formula  symmetry  case  theory  result  experiment
SrNb2Se4  P212121  -  DFT (r2SCAN)  enthalpy of formation -1.40 eV atom⁻¹  -
Os3Ge3As4  Im-3m  -  hybrid DFT (HSE06)  computed electronic band gap 0.00 eV  -
wurtzite AlAs  -  -  HSE06+D3  enthalpy of formation -0.54 eV atom⁻¹  AlAs (F-43m): formation enthalpy = -27.8 kcal/mol (298 K)
Cs3Sc8Hf4O8N8  R32  -  r²SCAN+rVV10  net magnetic moment μ 0.00 μB per atom  -
Cs2Ni5Al2V2O14  P-1  -  r²SCAN+U+rVV10  density 4.75 g/cm^3  -
LaCoSi  P4/nmm  -  DFT (r2SCAN)  computed electronic band gap 0.00 eV  -
FeNi2  P2/m  -  DFT (r2SCAN)  enthalpy of formation -0.07 eV atom⁻¹  -
LaO  Cm  (001) surface  r²SCAN+rVV10  specific surface energy 0.80 J/m²  -
LiMg2InF8  P2/c  -  DFT (r2SCAN)  net magnetic moment μ 0.00 μB per atom  -
InGeTe2  R-3m  (11-26)-oriented surface  r²SCAN+rVV10  vacuum work function 4.42 eV  -
Sc4Zr2Ti3Al19  P4/mmm  H(i) center  DFT (r2SCAN)  Eb of one added H atom 1.06 eV; relaxation volume Ω_rel of an interstitial hydrogen atom -0.1 Å3; ΔM_tot of the cell on adding one H atom 0.32 μ_B  -
ordered Mg0.5Zn0.5TaNbO6  Cm  -  hybrid DFT (HSE06)  computed minimum direct band gap 4.14 eV  -